Q: What does HSE06 (CP2K, on a learned potential's structure) give for Si hopping along Si³⁺-O-Si⁴⁺ at a Si(110)/SiO2 interface, model C (across 13: Si-O-Si 136°) at +3.2% strain?
A: The E_final − E_initial for the jump is 0.02 eV.

Q: What does hybrid DFT (HSE06) give for boron diffusion via the Si⁰–Si²⁺–O pathway at the SiO2/Si(110) interface (model E, entry 52, d(Si–Si) = 2.36 Å, ∠Si–O–Si = 146°, charge q = +1)?
A: The E_final − E_initial for the jump is -1.34 eV.